DFT results

CTa3V3 (Fd-3m, No. 227) by r2SCAN -> shear modulus μ 100 GPa, modulus of elasticity 262 GPa
Bi2LiY (P4/nmm, No. 129) by r2SCAN -> shear modulus μ 26 GPa, modulus of elasticity 66 GPa
InSSb (C2/m, No. 12) by r2SCAN+rVV10 -> shear modulus μ 11 GPa, modulus of elasticity 28 GPa
As2BeHf2 (P6_3/mmc, No. 194) by r2SCAN -> shear modulus μ 64 GPa, modulus of elasticity 165 GPa